Computed values

- Cd2Zn3S4Te [R3m]: PET-OMAD-S (machine-learned potential) volume 22.9 Å³/atom